Simulation summary

## CaZn2P2 [P-3m1], +1.5% biaxial strain in the (11-20) plane, other dimensions held
DFT (PBEsol) results
remark: doubtful
mean high-frequency relative permittivity: 11.39
long-wavelength refractive index n∞ averaged over polarisation directions: 3.376

## monoclinic Ni3Au3Sn2 [Pm], in the unit cell of Ni3Cu3Sn2
DFT (PBE) results
D(E) averaged from about 0.2 eV below to about 0.2 eV above EF: 0.483 states/eV per atom

## cubic ordered Sn0.625Si0.375 [P-43m]
DFT-LDA results
remark: doubtful: the gap is so narrow that the bands may be crossed or inverted
computed minimum direct band gap: 0.099 eV

## monoclinic Al6PAs5 [Pm], biaxial ε∥ = -3%, (001) plane
DFT (PBEsol) results
hole effective mass mh* harmonically averaged over directions: 0.262 m_e
E_strain: 21.79 meV/atom
average in-plane stress (tensile positive): -5.322 GPa

## rhombohedral ordered Ta0.2Nb0.8C [R-3m]
PET-OMat-S (machine-learned potential) results
E_f: -0.55 eV/atom

## monoclinic Sc3In2Al3N8 [Cm], Cm-ordered, unlike-pair fraction 67%
DFT (PBEsol) results
E_f: -1.09 eV/atom

## double perovskite LiSr2ReO6 [Fm-3m], +3% uniaxial strain along [111]
PBE0 results
computed minimum direct band gap: 3.901 eV

## niobium gallium carbide MAX phase [P63/mmc], in the unit cell of Nb2AlC
DFT (PBEsol) results
D(E) averaged from about 0.2 eV below to about 0.2 eV above EF: 0.438 states/eV per atom